Task: estimate the GGA-PBEsol result for Zn3Hg5Se4Te4 (Cm).
Answer: mixing enthalpy with respect to P3m1 Zn<sub>2</sub>SeTe and P3m1 Hg<sub>2</sub>SeTe 13.67 meV/atom

Q: What does PBEsol+D3(BJ) give for ordered Zn<sub>0.125</sub>Hg<sub>0.875</sub>Se<sub>0.5</sub>Te<sub>0.5</sub> (P3m1) (remark: doubtful: it includes the strain energy of another functional's geometry)?
A: The mixing enthalpy with respect to P3m1 Zn<sub>2</sub>SeTe and P3m1 Hg<sub>2</sub>SeTe is 8.433 meV/atom.